Computed values

## PbMgS2 (R-3m, no. 166), (11-20) surface, thickness t = 7.8 Å
r2SCAN meta-GGA results
calculated band gap: 2.42 eV

## Pb3Mg2Se3S2 (Imm2, no. 44)
PET-OMat-S (machine-learned potential) results
highest zone-centre vibration of the computed cell: 266.9 cm⁻¹

## Cs2SiH6 (Fm-3m, no. 225)
r2SCAN meta-GGA results
lattice constant a: 8.523 Å

## Ga3Al2SbN3As3 (P31m), (10-10) surface, 5.1 Å film
r2SCAN meta-GGA results
surface energy: 0.34 J/m²

## BiAl2Pd9 (P4/mmm, no. 123), V_Al^0 defect, 48-atom supercell
r2SCAN meta-GGA results
mean outward shift of the defect site's first shell of neighbours: 0.009 Å
largest shift of a host atom: 0.266 Å

## Zr5HfB3N2 (Cm, no. 8)
PET-OMat-S (machine-learned potential) results
transverse speed of sound in a polycrystal: 3.805 km/s
elastic Debye temperature: 512.1 K

## Al4Ga3P6Sb (R3m, no. 160), V_P^0 defect (site 2 of 6), 42-atom host supercell, chemical potentials taken from the elemental phases
GGA-PBEsol results
formation energy: 3.62 eV

## Ni2Sc2O7 (Fd-3m, no. 227), Pt_Ni defect, sublattice concentration 1/8
N12 results
remark: doubtful: it includes the strain energy of another functional's geometry
substitution energy: 0.30 eV

## Al5Cu3Ir2 (C2/m, no. 12)
r2SCAN meta-GGA results
formation energy: -0.52 eV per atom

## Ru3ZrC (Pm-3m, no. 221), Na_Zr defect, sublattice concentration 1/8
r²SCAN+D3(BJ) results
substitution energy: 3.58 eV

## pyrite-type SiN2, Mo_Si defect, sublattice concentration 1/16
r²SCAN+rVV10 results
substitution energy: 5.15 eV

## AuZr8 (I4/mmm, no. 139), (001) surface, thickness t = 8.4 Å
PET-MAD-S 1.6 (machine-learned potential) results
surface energy: 1.68 J/m²

## Ba4O3 (P-43m, no. 215), Sr_Ba defect, sublattice concentration 1/16
GGA-PBEsol results
calculated widest gap near the Fermi level: 0.922 eV
calculated gap between filled and empty levels: 0.115 eV

## V2SrBa2O8 (R-3m, no. 166)
WC results
remark: doubtful: it includes the strain energy of another functional's geometry
energy of mixing from Ba3V2O8 and Sr3V2O8 in the R-3m structure: 17.11 meV/atom

## CuScSrTe3 (Cmcm, no. 63), (110) surface, thickness t = 8.0 Å
HSE06 hybrid DFT results
ionization energy: 5.04 eV

## MoTaS2Te2 (Pm, no. 6)
r2SCAN meta-GGA results
density of states within about 0.4 eV of the Fermi level: 0.528 states/eV per atom

## Cr2W2CN3 (P-6m2, no. 187), V_C^0 defect, 32-atom supercell
optB88-vdW results
density of states within about 0.4 eV of the Fermi level: 0.553 states/eV per atom

## BiLa2S (R-3m, no. 166), (10-10) surface, thickness t = 7.6 Å
SOGGA results
remark: doubtful: it includes the strain energy of another functional's geometry
surface energy: 1.04 J/m²

## AlTa2ZrC2 (P63/mmc, no. 194), O_i^0 defect, 48-atom supercell
GGA-PBEsol results
remark: doubtful: the average over energy may be far from the value at the Fermi level itself, and can even change the other way
density of states within about 0.4 eV of the Fermi level: 0.281 states/eV per atom

## Mn7P4 (P-6m2, no. 187)
PET-OMat-S (machine-learned potential) results
shear modulus (Hill average): 89.09 GPa
Young's modulus (Hill average): 224.5 GPa
elastic constant C11: 285.3 GPa
elastic constant C12: 106.7 GPa
elastic constant C13: 107.2 GPa
elastic constant C33: 207.3 GPa

## V3Se4 (C2/m, no. 12)
PBEsol+DMFT results
remark: not the ground state
largest lasting moment of a d shell in the paramagnet: 2.151 μB
largest instantaneous moment of a d shell: 2.577 μB

## IrMg2Si2 (P4/mbm, no. 127), (100) surface, thickness t = 15.5 Å
HSE12s+SOC results
calculated band gap: 0.00 eV

## ordered AlP0.4Sb0.6 (Imm2, no. 44), (100) surface, thickness t = 8.3 Å
GGA-PBEsol results
ionization energy: 5.20 eV

## CrHf2N3 (Immm, no. 71), (001) surface, thickness t = 13.8 Å
HSE06 hybrid DFT results
magnetic moment: 0.54 μB per atom

## AlPt2Ba2 (R-3m, no. 166)
DFT-LDA results
calculated band gap: 0.00 eV

## CoPSe (Pca21)
r2SCAN meta-GGA results
electron effective mass: 1.49 electron masses

## Zn5Pd4Sr2 (Fmmm, no. 69), Cd_Zn defect (site 3 of 3), sublattice concentration 1/15
r²SCAN+rVV10 results
substitution energy: 0.38 eV

## MoGe2 (P6222, no. 180), (0001) surface, thickness t = 11.2 Å
MS0 results
work function: 4.30 eV

## Y6GaAs2, (10-10) film, about 14 Å thick (on the ordered crystal's own axes), with La for the outermost Y
GGA-PBEsol results
density of states within about 0.2 eV of the Fermi level: 1.387 states/eV per atom

## NiPt5GeSi2 (C2, no. 5), Si_Ge^0 defect, 36-atom supercell
HSE06 hybrid DFT results
density of states within about 0.4 eV of the Fermi level: 0.251 states/eV per atom

## Cu2Pd5Hf (I4/mmm, no. 139)
PET-OMat-S (machine-learned potential) results
shear modulus (Hill average): 62.48 GPa
Young's modulus (Hill average): 166.1 GPa
elastic constant C11: 241.8 GPa
elastic constant C12: 102.1 GPa
elastic constant C13: 145.8 GPa
elastic constant C33: 187.8 GPa

## CuCa3 (P4/mmm, no. 123), Sr_Ca defect (12-fold site), sublattice concentration 1/24
HSE06 hybrid DFT results
density of states within about 0.4 eV of the Fermi level: 0.761 states/eV per atom